Simulation summary

Crystal & Symmetry & System & Method & Result \\
\hline
monoclinic Pt-Cu compound Pt2Cu3 & C2/m & - & r²SCAN & density of states within about 0.4 eV of the Fermi level 0.563 states/eV per atom \\
MgFe2 & Fd-3m & - & r2SCAN-L & density of states within about 0.4 eV of the Fermi level 0.935 states/eV per atom; spin polarisation near the Fermi level -38.19 %; largest spin moment on one atom 2.420 μB \\
orthorhombic Ca-Cu-In compound CaCuIn2 & Cmcm & Zr_Ca, 1 in 8 & HSE & density of states within about 0.4 eV of the Fermi level 0.299 states/eV per atom \\
monoclinic Ta-Nb-Ru-Co compound Ta3NbRu5Co & Cm & - & GAM & density of states within about 0.4 eV of the Fermi level 0.620 states/eV per atom \\